We ran BLYP on La3Al2Ga2 (space group Immm) and found that its volume is 29 A^3/atom.
When Nb8Mn (space group I4/mmm) is calculated with DFT (r2SCAN), the volume is 17 A^3/atom.
When Nb6InGa (space group Pm-3) is calculated with PET-MAD-S 1.6 (machine-learned potential), the volume is 18 A^3/atom.
When ScBi2AlO6 (space group P2_1/c) is calculated with MACE-MPA-0 (machine-learned potential), the volume is 12 A^3/atom.